Computed values

With DFT (r2SCAN), we obtain for TaNb9 (P4/mmm) (+1% biaxial strain in the (001) plane) (remark: doubtful) a strain energy of 1.782 meV per atom.
Calculations on Mg₂PtPd₃ (Cmmm) (under biaxial strain of +2.25% in the (001) plane) with PET-OMat-S (machine-learned potential) yield a strain energy of 4.074 meV per atom and a mean in-plane normal stress in the tension-positive convention of 1.672 GPa.
With rVV10, we obtain for C₆HF₅O (Cc) (-3% strain along the [100] axis, no transverse cell relaxation) a strain energy of 1.132 meV per atom and an applied uniaxial stress (σ > 0 for tension) of -1.174 GPa.
Calculations on CuAuSn (I4/mmm) (under biaxial strain of +3% in the (001) plane) with hybrid DFT (HSE06) (remark: doubtful) yield a strain energy of 14.50 meV per atom.
With MACE-MPA-0 (machine-learned potential), we obtain for CoNi₂Se₄ (C2/m) (biaxially strained by +1% in the (010) plane, cell otherwise fixed) a strain energy of 1.967 meV per atom and a mean in-plane normal stress in the tension-positive convention of 1.848 GPa.
Calculations on HfNi₂Si₂ (I4/mmm) (-1% uniaxial strain parallel to [110]) with PET-OMAD-S (machine-learned potential) yield a strain energy of 0.788 meV per atom and an applied uniaxial stress (σ > 0 for tension) of -1.969 GPa.
Calculations on TiVO₄ (I4₁md) (+1% uniaxial strain parallel to [100]) with DFT (r2SCAN) (remark: doubtful: the reference from which the result counts may be unsound) yield a strain energy of 0.819 meV per atom.
Calculations on La2AlLuO6 (Pm) (-1% uniaxial strain along [001]) with PET-OMat-S (machine-learned potential) yield a strain energy of 0.581 meV per atom and an applied uniaxial stress (σ > 0 for tension) of -0.024 GPa.
Calculations on Ti₂Cu₃ (P4/nmm) (under biaxial strain of +3.6% in the (001) plane) with MACE-MPA-0 (machine-learned potential) yield a strain energy of 21.14 meV per atom and a mean in-plane normal stress in the tension-positive convention of 6.758 GPa.
With PET-OMAD-S (machine-learned potential), we obtain for YFeGa (P4/nmm) (under biaxial strain of -2% in the (110) plane) a strain energy of 8.485 meV per atom and a mean in-plane normal stress in the tension-positive convention of -3.845 GPa.
Calculations on C₃H₃BrN₂O₃ (P2₁/m) (under biaxial strain of +0.5% in the (100) plane) with rVV10 yield a strain energy of 0.063 meV per atom and a mean in-plane normal stress in the tension-positive convention of 0.176 GPa.
Calculations on LiLu₂NbO₆ (P2₁/c) (biaxially strained by +1.6% in the (010) plane, cell otherwise fixed) with DFT (PBEsol) yield a strain energy of 3.853 meV per atom and a mean in-plane normal stress in the tension-positive convention of 3.258 GPa.
Calculations on W₂MoCo₂Ni₇ (C2/m) (under biaxial strain of -3% in the (010) plane) with EAM (force field) (remark: doubtful: it relaxed to a cell whose proportions differ from the given one's by over 8%) yield a strain energy of 23.92 meV per atom and a mean in-plane normal stress in the tension-positive convention of -10.79 GPa.
With PET-OMAD-S (machine-learned potential), we obtain for Y3ScO6 (R3) (-0.8% uniaxial strain along [0001]) a strain energy of 0.365 meV per atom and an applied uniaxial stress (σ > 0 for tension) of -1.038 GPa.
With SevenNet-l3i5 (machine-learned potential), we obtain for ZrTiO4 (P2/c) (-2% biaxial strain in the (010) plane) a strain energy of 10.70 meV per atom and a mean in-plane normal stress in the tension-positive convention of -7.841 GPa.
With EAM (force field), we obtain for TiCoNi₂ (P4/mmm) (under biaxial strain of -1% in the (001) plane) a strain energy of 1.124 meV per atom and a mean in-plane normal stress in the tension-positive convention of -1.511 GPa.